Simulation summary

- SiO<sub>2</sub> [Pna2<sub>1</sub>, No. 33], (100) face, 5.1 Å thick film: GGA-PBE surface energy 0.67 J/m² [measured: SiO2 (amorphous, fused silica): mean surface energy = 0.3 J/m² (approximate, solid-vapour)]
- ZnSn<sub>2</sub>O<sub>5</sub> [Cmcm, No. 63], (001) face, 15.6 Å thick film: PBEsol+U (remark: doubtful: it includes the strain energy of another functional's geometry) surface energy 1.73 J/m²